{"compound": "Mg2Zn3CdSe4Te2", "space_group": "Cm", "method": "DFT (PBEsol)", "formation energy per atom [eV/atom]": -0.7}
{"compound": "ordered Ga0.2Al0.8As", "space_group": "I-4, no. 82", "method": "revTPSS", "remark": "doubtful: it includes the strain energy of another functional's geometry", "formation energy per atom [eV/atom]": -0.4}
{"compound": "Rb2Cd2F4BrCl", "space_group": "I4mm, no. 107", "method": "WC", "formation energy per atom [eV/atom]": -2.2}
{"compound": "NaNCO", "space_group": "Cmcm, no. 63", "method": "rVV10", "formation energy per atom [eV/atom]": -0.3}
{"compound": "BeAl2SiP4", "space_group": "I-42m, no. 121", "method": "PET-OMat-S (machine-learned potential)", "formation energy per atom [eV/atom]": -0.5}
{"compound": "LiMgBO3 (lithium magnesium borate)", "space_group": "P-1, no. 2", "method": "r2SCAN+D3(BJ)-ATM", "remark": "doubtful: it includes the strain energy of another functional's geometry", "formation energy per atom [eV/atom]": -2.7}
{"compound": "Nb4N2PAs", "space_group": "P-6m2, no. 187", "method": "hybrid DFT (HSE06)", "formation energy per atom [eV/atom]": -0.9}
{"compound": "TiAg2In", "space_group": "P4mm, no. 99", "method": "PET-OMAD-S (machine-learned potential)", "formation energy per atom [eV/atom]": -0.1}
{"compound": "In7P4Sb3", "space_group": "R3m, no. 160", "method": "vdW-DF-cx", "remark": "doubtful: it includes the strain energy of another functional's geometry", "formation energy per atom [eV/atom]": -0.1}
{"compound": "H2AlBr5", "space_group": "P1, no. 1", "method": "DFT (LDA)", "formation energy per atom [eV/atom]": -1.0}
{"compound": "Lu3N2", "space_group": "R-3m, no. 166", "method": "r2SCAN+SOC", "remark": "doubtful: it includes the strain energy of another functional's geometry", "formation energy per atom [eV/atom]": -1.6}
{"compound": "Cs2SnBrI3", "space_group": "Immm, no. 71", "method": "DFT (LDA)", "remark": "doubtful: it includes the strain energy of another functional's geometry", "formation energy per atom [eV/atom]": -1.5}